crystal & space group & case & functional & remark & result \\
\hline
cubic Y2O3 & Ia-3, no. 206 & yttrium-site germanium (Ge_Y), on the 8a site with 6 O neighbours at a mean 2.28 Å & DD-RSH-CAM & the host's gap may be too wide; this method missed its lab check & transition level (1+/1-) above E_v 4.64 eV; transition level (1+/1-) below E_c 2.44 eV \\
a shorted capacitor of polar (Pca21) Hf0.5Zr0.5O2 (001) between Ti-ended TiN(111) electrodes & - & 8 cation planes thick, ordered alloy, at -2% biaxial strain, rock-salt TiN strained to fit the film, abrupt single-domain model, polarization counted from cubic fluorite, planes counted from the interface that the polarization points away from & r²SCAN+rVV10 & not checked against measurements & avg. cation Bader charge, cation plane no. 1 2.24 e; avg. cation Bader charge, cation plane no. 2 2.66 e; avg. cation Bader charge, cation plane no. 3 2.66 e; avg. cation Bader charge, cation plane no. 4 2.67 e; avg. cation Bader charge, cation plane no. 5 2.66 e; avg. cation Bader charge, cation plane no. 6 2.66 e \\
free-standing (101) slab of tetragonal (P42/nmc) ZrO2 with 5 cation layers & - & indexed on a 3.6 × 3.6 × 5.2 Å cell, with 6 H2O taken up on each face per 45 Å² cell & r²SCAN+rVV10 & not checked against measurements & in-plane surface stress τ in the direction of the 7.19 Å cell vector (positive in tension) -0.73 N/m; surface stress ⊥ 7.19 Å cell edge (+ tensile, − compressive) 1.21 N/m; magnitude of the surface shear stress along the 7.19 Å cell edge 0.22 N/m \\
amorphous In-Ga-Zn-O (In:Ga:Zn = 1:3:2) & - & O atom (bonded to 1 In and 3 Zn at 1.95 to 2.12 Å), defect-free, quenched sample 7 & r²SCAN with semicore states & such values missed their lab check; a learned potential made the glass; the sign means little, as η is near 1 & oxygen-17 quadrupolar coupling C_Q 2.13 MHz \\
4H-SiC & - & carbon–oxygen defect pair (C_i–O_i), 4H polytype, charge +2, on the C site with 4 Si at 1.88 to 1.90 Å, atom: Si with 1 O at 1.67 Å and 3 C at 1.83 to 1.87 Å, 1.7 Å from the defect & PBEsol ΔSCF on r²SCAN geometries & such values missed their lab check; the frozen core may make Si's shifts 10 to 20% too large & ΔE_B(Si 2p) relative to the same site in the perfect lattice 1.37 eV; Si 2p core-level binding energy shift relative to the average over Si sites in the perfect crystal 1.39 eV \\
(111) surface of copper, initially bare, with 1.5 chlorine atoms added per square nanometer & - & recoil ejection of Cl from the surface, kick along the outward normal to the Cl atom, which has 3 Cl-Cu bonds to the surface and is outermost, 0.66 nm² cell at 0 K & r2SCAN & - & mean length of its Cl-Cu bonds to the surface (before the kick) 2.37 Å; net atomic charge from Bader analysis of the Cl atom about to be kicked -0.55 e; average Bader charge on the bonded Cu neighbours prior to recoil 0.14 e \\
rutile GeO2 & - & fluorine interstitial defect (F_i) & DD-RSH-CAM & a lower state may be missing; the host's gap may be too wide; this method missed its lab check & transition level (1+/1-) above E_v 3.77 eV; transition level (1+/1-) below E_c 1.46 eV \\
Si dangling bond (backed by two Si and one O) with added H near the interface of HfO2/nitrided SiO2 on Si(001) & - & 0.4 Å into the Si from interface 1, the upper (001) face of Si against SiO2 & HSE06 & one site in one model; shallow levels aren't counted; a lower structure may be missing & Fermi-level-independent charge state within the band gap of Si 0.00 e \\
H-transfer step from adsorbed CH3OH to the Ru(10-11) surface, CH3OH* → CH3O* + H* & - & - & RPBE//rev-vdW-DF2 & not checked against measurements & ΔE_r (each adsorbed species calculated separately) -0.69 eV \\
reaction of HF with Si(SiH3)2(OSiH3)2 in water to give SiF(SiH3)(OSiH3)2 and SiH4 & - & undissociated molecules at 1 mol/L in pure water, no explicit solvent & LC-ωPBE-D3(BJ)/SMD//B3LYP-D4 & checked against only a few measurements; the continuum hydrates HF too weakly & reaction Gibbs energy Δ_rG at 25 °C -147.2 kJ/mol \\
one N atom filling a monovacancy 2.2 Å beneath the Rh(111) surface & - & N relaxes off the site & r²SCAN+rVV10 on rescaled rev-vdW-DF2 geometries & the same calculation in rev-vdW-DF2 missed its lab check on pure metals; the slab may have a lower magnetic state & E_form(N_Rh) with respect to NH3(g) − 3/2 H2(g) and solid Rh 3.09 eV; solute segregation energy (zero at the corresponding site 4.3 Å deep, negative where this site is more stable) -0.81 eV \\
gas-phase ion-pair formation e⁻ + Zn(CH2Ph)Cl → ZnCl⁻ + CH2Ph⁺ + e⁻ & - & - & B2GP-PLYP-D3(BJ)//ωB97X-D3(BJ) & not checked against measurements & thermochemical threshold E_th(0 K) 7.65 eV \\
CH3NH2(ads) on RhAl(110) with Al/Rh termination & - & - & rev-vdW-DF2 & - & change in zero-point energy upon adsorption 0.08 eV; net charge of the adsorbed species by Bader analysis -0.07 e; adsorbate-induced work function change, one adsorbate per 1.01 nm² -0.97 eV; top harmonic vibrational frequency of the adsorbed species 3357 cm⁻¹ \\
an isolated pair of neutral C and Ir atoms & - & lowest electronic state found, relative to the separate atoms & scalar-relativistic LDA & not checked against measurements; lacks spin-orbit coupling, which matters here & interaction energy ΔE_int at 0.8 Å 119.8 eV; interaction energy ΔE_int at 0.9 Å 64.44 eV; interaction energy ΔE_int at 1 Å 32.66 eV; interaction energy ΔE_int at 1.1 Å 14.07 eV; interaction energy ΔE_int at 1.2 Å 3.101 eV; interaction energy ΔE_int at 1.3 Å -3.283 eV \\
VSi2 & P6_222, no. 180 & random distribution of Si on the V sublattice, 3.2 per 100 lattice sites, or 10% of the V sites, atoms at rest, averaged over directions & r²SCAN + Kubo-Greenwood on PBEsol geometries & not checked against measurements; the host has few or slow carriers, so it may be off severalfold & ρ_res 158 μΩ·cm; residual resistivity per unit defect concentration 50 μΩ cm per % of sites \\
I atom transfer from adsorbed SiICH3 to the Si-terminated (112) surface of tetragonal MoSi2, leaving SiCH3* & - & - & optB88-vdW//rev-vdW-DF2 & not checked against measurements; the surface itself rearranges & ΔE_r (each adsorbed species calculated separately) -0.23 eV \\
gas-phase dissociative ionization e⁻ + Si(OH)(OtBu)3 → Si(OH)(OtBu)2 + OtBu⁺ (rearranged) + 2 e⁻ & - & - & r²SCAN-D4//ωB97X-D3(BJ) & not checked against measurements & thermochemical threshold E_th(0 K) 11.01 eV \\
gaseous C2HCl3 & - & name: trichloroethylene & ωB97M-V//ωB97X-D3(BJ) & - & Cl(3p) character of the attached electron's orbital at the anion's equilibrium geometry 49 %; C(2p) character of the attached electron's orbital at the anion's equilibrium geometry 30 %; C(2s) character of the attached electron's orbital at the anion's equilibrium geometry 14 %; root-mean-square radius of the excess electron's orbital at the optimized anion geometry 2.0 angstrom \\
isolated neutral O–Cl diatomic system & - & lowest electronic state found, relative to the separate atoms & scalar-relativistic Hartree-Fock & not checked against measurements & interaction energy ΔE_int at 0.35 Å 911.4 eV; interaction energy ΔE_int at 0.4 Å 654.8 eV; interaction energy ΔE_int at 0.45 Å 488.4 eV; interaction energy ΔE_int at 0.5 Å 375.9 eV; interaction energy ΔE_int at 0.6 Å 228.2 eV; interaction energy ΔE_int at 0.7 Å 129.0 eV \\
(10-10)-plane 180° domain wall of wz-MgSe & - & the zigzag inversion boundary IDB*, at +3% biaxial strain across the polar axis & r²SCAN+rVV10 & this method missed its lab check & excess length normal to the domain wall 6 pm \\
the gas-phase dissociative ionization e⁻ + SeCl(SH) → Se(SH)⁺ + Cl + 2 e⁻ & - & - & CCSD(T)//ωB97X-D3(BJ) & not checked against measurements; a ground state's spin is unsure & thermochemical threshold E_th(0 K) 11.45 eV \\
RuAl(110) (clean surface) & - & surface Ru atom (bonded to 6 Al and 4 Ru, and to Cl and Al of the adsorbate; 0.1 Å above the adsorbate-free surface's top heavy atom) beside reacted AlMeCl2 (split into CH3AlCl (on Ru) and Cl (on Al and Ru)), coverage 1.00 per nm² & r²SCAN ΔSCF on r²SCAN+rVV10 geometries & its lab check passed, but had no case like this; its calibration, in a metal, may not carry over; other products may be lower & E_B(Ru 3d5/2) (E_F = 0, calibrated to one experimental line) 278.81 eV \\
gas-phase dissociative electron attachment e⁻ + HfCp2(OMe) → HfCp2 + OCH3⁻ & - & - & ωB97M-V//ωB97X-D3(BJ) & not checked against measurements; a ground state's spin is unsure & thermochemical threshold E_th(0 K) 3.60 eV \\
gas-phase dissociation Ga(OiPr)⁺ → Ga + OiPr⁺ (rearranged) & - & - & ωB97M-V//ωB97X-D3(BJ) & not checked against measurements & dissociation energy (T = 0 K) 0.81 eV \\
Ge on Sn's site in free-standing monolayer SnSe (puckered) & - & - & HSE06 & a lower bound, as the guest's own compounds aren't counted; not checked against measurements & E_form of the neutral defect, Sn-rich, Ge reference: diamond-structure bulk 0.46 eV; E_form of the neutral defect, Se-rich, Ge reference: diamond-structure bulk -0.32 eV \\
fluorite CaF2 & - & diffusion of calcium-site copper via calcium vacancies, path: the lowest for long-range travel, charge -2 & r2SCAN & not checked against measurements & migration barrier 1.85 eV \\
non-crystalline In-Ga oxide of metal composition In:Ga = 2:1 & - & O atom (bonded to 2 In and 1 Ga; 3.21 Å from the defect) at an O vacancy (charge 0; the missing O was bonded to 2 In and 1 Ga; nearest metals In at 1.5 Å, In at 1.8 Å, Ga at 1.9 Å, Ga at 3.5 Å and In at 3.6 Å) & HSE06 on r²SCAN geometries & such values missed their lab check; a learned potential made the glass & oxygen-17 quadrupolar coupling C_Q 5.30 MHz \\
layered hexagonal AlN doped with 8.33 cat% B, held flat & - & clamped to the wurtzite phase's (0001) plane at -3% biaxial strain, one quasi-random Al44B4N48 cell & r²SCAN+rVV10 & not checked against measurements & energy referenced to the wurtzite film 590.5 meV per formula unit \\
CdS & P6_3mc, no. 186 & vacant sulfur site at a basal (0001) fault of type I2, charge 0 & PBEsol on r²SCAN geometries & not checked against measurements & segregation energy at the site closest to the fault plane (negative = bound) 0.023 eV; segregation energy at the lowest-energy site near the fault (negative = bound) -0.003 eV \\
gas-phase reaction Ga(dmae)3 → Ga(dmae)2 + dmae & - & dmae: 2-dimethylaminoethoxo & ωB97M(2)//PBE0-D3(BJ) & not checked against measurements & bond dissociation energy at 298 K (as an enthalpy) 410.8 kJ/mol \\
reaction of H3PO4 with the yttrium silicate model compound Y(OH)2(H2O)-OSi(OH)3 to break the Y–O bond under aqueous conditions & - & 3 further explicit waters, etchant at 1 mol/L, a path on which the metal first binds the new group & ωB97M-V/C-PCM//B3LYP-D4 & this method missed its lab check; includes the metal's uptake of water; the metal may hold too few waters; forms with a further bridge, which can be much lower, were left out & ΔG_RC relative to isolated reactants (T = 25 °C) -101.6 kJ/mol; ΔG_TS1 relative to the sum of the isolated reactants (Y–O bond making, T = 25 °C) -98.9 kJ/mol; free-energy difference at 25 °C (first intermediate, with the bond intact and a non-water entering group attached to the metal, minus separated reactants) -146.7 kJ/mol; free energy of the second transition state (2 hydrogen transfers) with respect to the isolated reactants at 25 °C -140.1 kJ/mol; free energy of intermediate 2, with the bond unbroken and a new non-aqua ligand on the metal centre, relative to the isolated reactants at 25 °C -146.3 kJ/mol; product-complex free energy at 25 °C, referenced to the free reactants -84.0 kJ/mol \\
clean (100)-oriented TiN surface & - & C6H6 adsorbed, 1.16 nm² cell, gas at 10 Pa & transition-state theory on r²SCAN+rVV10 & not checked against measurements & log10 θ_eq of the intact molecule at 250 °C, neglecting reactions -4.2 \\